Crystal & Symmetry & Method & Result \\
\hline
Ni12Pt3Zn & P4/mmm & r²SCAN & worst-axis ρ$_{0λ}$ 14.6 ×10⁻¹⁶ Ω m²; transport spin polarisation 49 % \\
Fe$_{6}$Pd$_{12}$Cu & R-3 & r²SCAN & worst-axis ρ$_{0λ}$ 14.0 ×10⁻¹⁶ Ω m²; transport spin polarisation 83 % \\
YbRu2 & P63/mmc & r²SCAN & worst-axis ρ$_{0λ}$ 12.8 ×10⁻¹⁶ Ω m²; transport spin polarisation 42 % \\
ZrRhZn & P-62m & r²SCAN & worst-axis ρ$_{0λ}$ 18.8 ×10⁻¹⁶ Ω m² \\
MnHfTe$_{4}$ & P2/m & r2SCAN+rVV10 & worst-axis ρ$_{0λ}$ 46.7 ×10⁻¹⁶ Ω m²; transport spin polarisation 45 % \\
Y4Ru3Pt & P4/mmm & r²SCAN & worst-axis ρ$_{0λ}$ 13.3 ×10⁻¹⁶ Ω m² \\
Rh$_{2}$CrSb & I4/mmm & r²SCAN & worst-axis ρ$_{0λ}$ 26.8 ×10⁻¹⁶ Ω m² \\
LiPd$_{6}$Be$_{5}$ & Immm & r²SCAN & worst-axis ρ$_{0λ}$ 14.9 ×10⁻¹⁶ Ω m² \\
Ca$_{3}$MgRh & C2/m & r²SCAN & worst-axis ρ$_{0λ}$ 28.7 ×10⁻¹⁶ Ω m² \\
ScCoSb & P-62m & r²SCAN & worst-axis ρ$_{0λ}$ 89.1 ×10⁻¹⁶ Ω m² \\
CrAu$_{14}$In & Amm2 & r²SCAN & worst-axis ρ$_{0λ}$ 17.5 ×10⁻¹⁶ Ω m²; transport spin polarisation -8 % \\
Ti5VGa3 & P63/mcm & r²SCAN & worst-axis ρ$_{0λ}$ 55.7 ×10⁻¹⁶ Ω m²; transport spin polarisation -26 % \\
MnCo$_{6}$In$_{5}$ & Cmmm & r²SCAN & worst-axis ρ$_{0λ}$ 28.2 ×10⁻¹⁶ Ω m² \\
MgAu$_{3}$Zn$_{4}$ & Immm & r²SCAN & worst-axis ρ$_{0λ}$ 10.2 ×10⁻¹⁶ Ω m² \\
LaNbPO & P4/nmm & r²SCAN & worst-axis ρ$_{0λ}$ 277 ×10⁻¹⁶ Ω m² \\
Pt$_{2}$In$_{2}$Ga & Immm & r²SCAN & worst-axis ρ$_{0λ}$ 18.7 ×10⁻¹⁶ Ω m² \\